With PBE0-D3(BJ), we obtain for gaseous NbF4Br a shortest Nb-F bond in the coordination sphere of the central atom of 1.834 Å, a longest niobium-fluorine distance from centre to ligand of 1.861 Å, a R(Nb-Br), central atom-ligand of 2.404 Å, an IAO atomic charge at the Nb centre of 1.97 e and an atoms-in-molecules (AIM) charge of the central Nb atom of 2.93 e.